PBE0 run on PbGeP2 [#156] finished: theoretical smallest valence-to-conduction band gap at the same k-point = 1.621 eV